DFT results

Within G0W0@r²SCAN, GeSb$_3$S$_6$ (R3) is found to have a Fermi-level band narrowing in r2SCAN-based single-shot GW of -12 %, an occupied bandwidth from G₀W₀ on top of r²SCAN of 5.49 eV and a Fermi-level renormalisation factor Z from single-shot GW on r²SCAN of 0.638.
Within G0W0@r²SCAN, AsTeSe3 (P21/m) is found to have a Fermi-level band narrowing in r2SCAN-based single-shot GW of -4 %, an occupied bandwidth from G₀W₀ on top of r²SCAN of 6.25 eV and a Fermi-level renormalisation factor Z from single-shot GW on r²SCAN of 0.683.